First-principles data

2H-tungsten(IV) selenide, vacancy–phosphorus complex (V_W–P_Se), 2H polytype, at the measured lattice, charge -1, Cs symmetry / r2SCAN (remark: the ground state's spin is unsure) / P–Se bond length at the defect 2.329 angstrom / total spin magnetic moment 2 μ_B